Simulation summary

1. clean β-Si3N4(0001) slab, N atom (bonded to C and W) of intact adsorbed W(NtBu)2(NMe2)2, coverage 0.67 per nm²: r²SCAN ΔSCF on r²SCAN+rVV10 geometries (remark: its lab check passed, but had no case like this; the surface is metastable, as it has a lower form; partly dissociated, with a bond stretched by over 18%) N 1s XPS shift due to initial-state effects, measured from the substrate's own peak 1.68 eV